Simulation summary

At the DFT (PBEsol) level, a rock-salt MgO supercell with 4 of its 16 Mg atoms replaced by Be (one quasi-random cell, (001) film at +2% biaxial strain, space group P1, pseudocubic axes a ≤ b) (remark: not checked against measurements; includes local shifts around the defects) shows a mean polar off-centring of magnesium along the a axis of 0.059 angstrom, a site-averaged Mg polar displacement δ<sub>b</sub> of 0.062 angstrom, a mean polar off-centring of magnesium along the c axis of 0.064 angstrom and an ionic polarisation using formal charges of 52.4 μC/cm².
According to RPBE, CdCu<sub>2</sub> Laves phase (space group No. 194) (remark: not checked against measurements) has a Fermi surface area (both spin channels included) of 31.4 Å⁻², an average carrier speed at the Fermi level of 9.35 ×10⁵ m/s and a density of states at the Fermi level of 0.358 states/(eV atom).
According to optB88-vdW//rev-vdW-DF2, MnP-type RhSi(011) (axes b < a < c), Si-terminated, with an atomic P adlayer (1.58 nm² cell) (remark: not checked against measurements; at best metastable in rev-vdW-DF2) has an adlayer formation energy per adsorbate at 16.4/nm², with gaseous PH<sub>3</sub> and H<sub>2</sub> as reference states of -0.38 eV.
According to HSE06 ΔSCF, a Si atom (bonded to 3 O at 1.61 to 1.63 Å and 1 N at 1.71 Å; 2.5 Å into the amorphous SiO2 from the interface) in a stack of SiO<sub>2</sub> film on Si<sub>3</sub>N<sub>4</sub> (remark: atoms' shifts narrowly missed their lab check; one small model of the interface; the frozen core made Si's shifts 12% too large in test molecules; includes this model's interface dipole) has a Si 2p core-level shift with respect to the mean binding energy in the a-Si<sub>3</sub>N<sub>4</sub> interior of 1.28 eV.
According to r2SCAN-D4/SMD//B3LYP-D4, the cleavage of the Si–F bond in Si(SiH<sub>3</sub>)<sub>3</sub>–F (a cluster model of halogen-etched silicon) by NH<sub>3</sub> in aqueous solution (3 further explicit waters, etchant at 1 mol/L, associative path) (remark: this method missed its lab check) has a ΔG(separated reactants → reactant complex) at 25 °C of 27.1 kJ/mol, a ΔG<sub>TS1</sub> relative to the sum of the isolated reactants (Si–N bond making, T = 25 °C) of 51.8 kJ/mol, a ΔG(INT) vs. separated reactants (adduct, 25 °C) of 29.3 kJ/mol, a ΔG‡(TS2) with respect to the separated reactants for Si–F bond scission at 25 °C of 76.8 kJ/mol and a Gibbs energy ΔG of the post-reactive complex relative to the reactants at infinite separation (25 °C) of 54.9 kJ/mol.
According to hybrid DFT (HSE06), Br on Se's site in GeAsSe (space group Pnna) (with the pure elements as reservoirs) (remark: not checked against measurements) has a ΔH<sub>f</sub> (E<sub>F</sub> = E<sub>VBM</sub> + E<sub>g</sub>/2) of 0.55 eV, a stable charge state q at midgap E<sub>F</sub> of 1 e, a formation energy at the VBM for charge state +1 of -0.60 eV and a formation energy at the VBM for charge state -1 of 2.61 eV.
According to DFT (PBEsol), P42/nmc Hf<sub>0.5</sub>Zr<sub>0.5</sub>O<sub>2</sub> containing 6.25 cation% La, 6.25 cation% Sc and compensating vacancies on 3.12% of O sites (stress-free, one quasi-random Hf14Zr14La2Sc2O62 cell) (remark: not checked against measurements) has a minimum pseudocubic lattice parameter of 5.107 angstrom, a pseudocubic lattice parameter b<sub>pc</sub>, with a<sub>pc</sub> ≤ b<sub>pc</sub> ≤ c<sub>pc</sub> of 5.111 angstrom and a pseudocubic long-axis length of 5.145 angstrom.
At the r2SCAN+rVV10 level, the etch step *AgCl + *Cl → AgCl2(g) (the Ag is an adatom, and takes Cl from the terrace) on Cl-covered Ag(111) (3.5 Cl atoms per nm² on the terrace) (1.15 nm² cell) (remark: not checked against measurements; the open-shell product is less sure; the product is barely a minimum) shows a desorption energy of the gaseous reaction product of 3.67 eV.
According to r2SCAN+rVV10, Hf<sub>0.5</sub>Zr<sub>0.5</sub>O<sub>2</sub> in the tetragonal P42/nmc structure with Mg replacing 3.12% of the cations, charge-balanced by vacancies on 1.56% of the O sites (clamped to the polar phase's (111) plane at +1% biaxial strain, in its own lowest orientation, one quasi-random Zr16Hf15MgO63 cell) (remark: this method missed its lab check; the tetragonal cell is distorted, and is tetragonal only on average) has a mean static k value at fixed strain of 35.6, a static relative permittivity perpendicular to the film plane, strain held fixed, 4-fold axis inclined about 55° to the normal of 32.5, a smallest principal value of ε<sub>r</sub>^S (static) of 19.7, an ε<sub>2</sub>^S (static, ε<sub>1</sub>^S ≤ ε<sub>2</sub>^S ≤ ε<sub>3</sub>^S, principal values) of 40.9 and a maximum principal static dielectric constant, strain-clamped of 46.3.
According to RPBE-D3//r2SCAN+rVV10, MoF<sub>6</sub> on an initially clean (100) surface of Si<sub>0.5</sub>Ge<sub>0.5</sub> with tilted (buckled) dimers in a p(2×2) arrangement (coverage 0.82 per nm², intact) (remark: the same calculation in r2SCAN+rVV10 missed its lab check; partly dissociated, with a bond stretched by over 18%; the gap nearly closes, so it's sensitive to the cell and method; one random arrangement of the alloy) has a binding energy to the surface (negative if bound) of -1.84 eV.
At the scalar-relativistic LDA level, a neutral Sc atom interacting with a neutral Ta atom in vacuum (lowest electronic state found, relative to the separate atoms) (remark: not checked against measurements) shows an interatomic potential energy U(r) at r = 0.7 Å of 614.7 eV, an interatomic potential energy U(r) at r = 0.8 Å of 359.2 eV and an interatomic potential energy U(r) at r = 0.9 Å of 213.8 eV.
According to LAK on r2SCAN geometries, a Ga atom (bonded to 4 O at 1.83 to 1.90 Å) in amorphous Ga-Zn mixed oxide with a molar Ga-to-Zn ratio of 2:1 (defect-free, quenched sample 2) (remark: such values missed their lab check; a learned potential made the glass) has a ⁷¹Ga quadrupolar coupling constant C_Q of -15.0 MHz.
According to r2SCAN+rVV10, a cluster of 4 Sb atoms on TiN(111) where the next N layer is replaced in full by NH (unreacted with the surface) (remark: this method missed its lab check; an idealized termination) has an energy of the heaped or upright form less the flat-lying form of -1.14 eV.
According to r2SCAN+rVV10, a shorted capacitor of polar (Pca21) Hf0.5Zr0.5O2 (111) between Ru(0001) electrodes (6 cation planes thick, ordered alloy, hcp Ru strained to fit the film, abrupt single-domain model, polarization counted from cubic fluorite, with Nb in place of all the outermost cations and 1/2 O added for each outermost cation at its top interface, polarized away from the top interface, planes counted from the interface that the polarization points away from) (remark: not checked against measurements) has a layer-resolved out-of-plane cation–anion polar shift (cation layer 1) of 0.04 angstrom, a layer-resolved out-of-plane cation–anion polar shift (cation layer 2) of 0.18 angstrom, a layer-resolved out-of-plane cation–anion polar shift (cation layer 3) of 0.19 angstrom, a layer-resolved out-of-plane cation–anion polar shift (cation layer 4) of 0.20 angstrom, a layer-resolved out-of-plane cation–anion polar shift (cation layer 5) of 0.19 angstrom and a layer-resolved out-of-plane cation–anion polar shift (cation layer 6) of 0.24 angstrom.
At the transition-state theory on r2SCAN+rVV10 level, 1,2,4-triazole adsorbed on bare W(110) (1.13 nm² cell, gas at 10 Pa) shows a log10 θ<sub>mol</sub>,eq (fractional, non-reactive) at 250 °C of 0.0.
According to r2SCAN on r2SCAN+rVV10 geometries, one CO2 molecule in non-crystalline SiCN hydrogenated to 39 at.% H (cell formula Si<sub>36</sub>N<sub>22</sub>C<sub>28</sub>H<sub>54</sub>) (at one cell's lowest site, centred 2.77 Å from the nearest atom of the undisturbed glass, closest contact O to H 2.52 Å) (remark: not checked against measurements; the glass is a bond-switching model; for the intact gas, which may also react with the glass) has a dissolution energy (referenced to the free gas, negative if favorable) of -0.18 eV.
At the rev-vdW-DF2 level, Na/1H-TaS<sub>2</sub> monolayer with one upper-face S monovacancy (one Na atom, no substrate) (remark: the same calculation in r2SCAN+rVV10 missed its lab check) shows an E<sub>TS</sub> − E<sub>free</sub> atom for penetration through the sheet of 2.18 eV, an energy of the penetration transition state referenced to bulk Na of 3.20 eV and an energy difference between the penetration transition state and an adatom on the pristine sheet, positive if the transition state is higher of 5.20 eV.
According to rev-vdW-DF2, AlH2(dmap) adsorbed on Al/Ni-terminated NiAl(110) (dmap: 1-dimethylamino-2-propoxide) has a shortest Al–Ni bond length between adsorbate and surface of 2.40 angstrom, a shortest bond from adsorbate Al to surface Al of 2.84 angstrom, a shortest O–Al bond length between adsorbate and surface of 1.93 angstrom, a shortest H–Ni bond length between adsorbate and surface of 1.56 angstrom, a maximum C-C bond length within the adsorbate of 1.53 angstrom and a r(Al–O) within the adsorbate of 1.84 angstrom.
According to transition-state theory on optB88-vdW//r2SCAN+rVV10, the reaction O-H* + Ru(tmm)(CO)3 → O-Ru(CO)3(tmm·H)* (Ru(tmm)(CO)3 = tricarbonyl(trimethylenemethane)ruthenium) at a full inhibitor layer of butanoic acid (bound by nPrCOOH + OH* → C4H7O2* + H2O; 3.4 per nm²) on a-SiO<sub>2</sub> (4.1 OH/nm²) (1.45 nm² cell, gas at 10 Pa) (remark: not checked against measurements; an unconfirmed saddle; one patch of a glass that a learned potential made; the product can fall back, so it assumes a further step that takes 1 s; the slab has a lower form; with estimated vibrations) has a log10 of the net rate per site in s⁻¹ at 150 °C, ignoring competing reactions of -20.9, a log10 of the net rate per site in s⁻¹ at 250 °C, ignoring competing reactions of -19.6 and a log10 of the net rate per site in s⁻¹ at 350 °C, ignoring competing reactions of -18.8.
According to rev-vdW-DF2//r2SCAN+rVV10, the reaction SnH4(g) → SnH3* + H* (dissociative adsorption) at two neighbouring rebonded atoms at a step's foot (bare Si and bare Si) on otherwise H-saturated Si(001)(2×1) containing rebonded SB steps (4.73 nm² cell) (remark: not checked against measurements) has a reaction energy ΔE, separated reactants → product of -2.76 eV.
At the DFT (PBEsol) level, perovskite (SrTiO<sub>3</sub>)_8 containing 1 Ti-site Ga and 1 O-site F (lowest arrangement found, stress-free, space group Pm, pseudocubic axes a ≤ b ≤ c) (remark: the same calculation in PBEsol on the r2SCAN+rVV10 structure missed its lab check; its symmetry isn't settled) shows an electronic dielectric constant along a of 5.82, a high-frequency dielectric constant along b of 5.86 and an electronic (ion-clamped) permittivity along c of 5.51.
At the LAK on r2SCAN geometries level, an O atom (bonded to 3 In and 1 Zn; 4.00 Å from the defect) at an O vacancy holding two H (charge +2; as one H on metal and a hydroxyl; the missing O was bonded to 3 In; nearest metals In at 2.1 Å, In at 2.1 Å, In at 2.3 Å, In at 3.4 Å and In at 3.6 Å) in amorphous In-Zn oxide (In:Zn = 5:1) (remark: such values missed their lab check; a learned potential made the glass; includes a lasting rearrangement of the glass) shows a ¹⁷O C_Q of -1.77 MHz.
According to DFT (r2SCAN), polar orthorhombic (Pca21) Hf0.5Zr0.5O2 with Cd on 6.25% of the cation sites and compensating vacancies on 3.12% of the O sites (stress-free, one quasi-random Hf15Zr15Cd2O62 cell) (remark: not checked against measurements) has an average ion-clamped dielectric constant ε<sub>∞</sub> of 4.81.
At the a mean-field microkinetic model on optB88-vdW//rev-vdW-DF2 (worse than guessing on published processes) level, thermal (plasma-free) ALD of Ir on Ir(111), IrH(PF<sub>3</sub>)<sub>4</sub> + O<sub>2</sub> chemistry (doses: 10 Pa for 2 s then 100 Pa for 10 s, with 5 s purges) (remark: this model missed its lab check; self-limited growth) shows a net Ir loading per cycle at T = 100 °C of 3.7 atoms/nm², a net Ir loading per cycle at T = 200 °C of 4.3 atoms/nm² and a net Ir loading per cycle at T = 300 °C of 6.0 atoms/nm².
At the ωB97M-V without VV10//ωB97X-D3(BJ) level, gaseous ZnEt(NCO) (name: ethyl(isocyanato)zinc) shows a μ<sub>tot</sub> of 4.24 D.
According to DFT (r2SCAN), R3m InGaZnO<sub>4</sub> with 11.1% of the Zn atoms replaced by Ti (1.4×10²¹ cm⁻³) (crystal with Ga and Zn in separate layers, periodic array of neutral dopants, at the undoped r2SCAN lattice, no spin-orbit coupling) (remark: not checked against measurements; dopant states pin the Fermi level, so the carrier count is an estimate) has a mean energy of the lowest majority-spin Ti d level in the conduction band (above the valence band edge) of 3.31 eV, a bottom of the lowest majority-spin Ti d level in the conduction band (above the valence band edge) of 3.29 eV, a top of the lowest majority-spin Ti d level in the conduction band (above the valence band edge) of 3.33 eV, an occupancy of the lowest majority-spin Ti d resonance in the conduction band of 80 % and a share on Ti of the lowest majority-spin Ti d level in the conduction band of 84 %.
According to ωB97M-V//ωB97X-D3(BJ), the electron-induced heterolytic cleavage FeF(CO)<sub>2</sub> → Fe(CO)<sub>2</sub>⁺ + F⁻ in the gas phase (remark: not checked against measurements; a ground state's spin is unsure) has a minimum energy thermochemically required for the reaction at 0 K of 8.04 eV.
At the DFT (r2SCAN) level, Ge at the In position paired with Si at the In position (Ge<sub>In</sub>–Si<sub>In</sub>) in bixbyite indium sesquioxide (charge +2, on the In site with 6 O at 2.13 to 2.23 Å) (remark: such values missed their lab check) shows an O 1s E<sub>B</sub>(defective) − E<sub>B</sub>(pristine) in the initial-state picture for an atom 1.3 Å from the defect centre of 0.62 eV, an O 1s E<sub>B</sub>(defective) − E<sub>B</sub>(pristine) in the initial-state picture for an atom 1.5 Å from the defect centre of 0.62 eV, an O 1s E<sub>B</sub>(defective) − E<sub>B</sub>(pristine) in the initial-state picture for an atom 2.3 Å from the defect centre of 0.82 eV, an O 1s E<sub>B</sub>(defective) − E<sub>B</sub>(pristine) in the initial-state picture for an atom 2.5 Å from the defect centre of 0.80 eV, an O 1s E<sub>B</sub>(defective) − E<sub>B</sub>(pristine) in the initial-state picture for an atom 2.6 Å from the defect centre of 1.00 eV and an O 1s E<sub>B</sub>(defective) − E<sub>B</sub>(pristine) in the initial-state picture for an atom 2.7 Å from the defect centre of 1.14 eV.
According to r2SCAN+rVV10, a Cl atom (bonded to Si, and to Ru of the surface; Cl-Si 2.39 Å, Cl-surface Ru 2.41 Å; one of 2 alike) of intact adsorbed Si2Cl6 on Ru(0001)-(2×2) with 0.25 ML of O in hcp sites (coverage 0.99 per nm²) (remark: at best metastable, as a reacted form is lower) has a vertical distance above the highest heavy atom of the adsorbate-free surface of 1.2 angstrom.
According to r2SCAN with semicore states, an O atom (bonded to 4 In at 2.10 to 2.33 Å) in amorphous indium gallium zinc oxide with an atomic ratio of In:Ga:Zn = 2:1:1 (defect-free, quenched sample 3) (remark: such values missed their lab check; a learned potential made the glass) has a ¹⁷O C_Q of 2.42 MHz.
According to r2SCAN+rVV10, a Si dangling bond (backed by three C) near the interface of SiO2 on the polar faces of 4H-SiC (0.8 Å into the 4H-SiC from interface 1, the Si face, (0001), of 4H-SiC against SiO2, total charge 0, reaction: Si-H + HF → Si-F + H2) (remark: one path at one site in one model; not checked against measurements) has an initial-state energy E<sub>IS</sub> referenced to the isolated neutral passivated dangling bond and HF(g) of -0.57 eV, a transition-state energy relative to the isolated neutral passivated site and gas-phase HF of 0.77 eV, a final-state energy E<sub>FS</sub> measured from the neutral passivated site and gas-phase HF at infinite separation of -1.19 eV and a reaction energy at infinite separation of reactants and products of -1.15 eV.
At the B3LYP-D4/C-PCM level, the aqueous cleavage of the Si-O bond of Si(CH2CH2CF3)(OH)2-OSiH3 (a cluster model of a low-k film or a silane's monolayer) by F⁻ (3 further explicit waters, etchant at 1 mol/L, associative path) (remark: this method missed its lab check) shows a rise in G at 25 °C evaluated between the same two points as the ωB97M-V barrier of 82.6 kJ/mol.